Calculated properties

## bare Si(100), with buckled dimers (p(2×2)), recoil ejection of Si from the surface, kick 50° from the outward normal at a random open azimuth to the Si atom, which has 3 Si-Si bonds to the surface and is outermost, 1.18 nm² cell at 0 K, one trajectory after a recoil of 14.27 eV
r2SCAN molecular dynamics results
kinetic energy of Si along the surface normal at t = 100.7 fs: 0.21 eV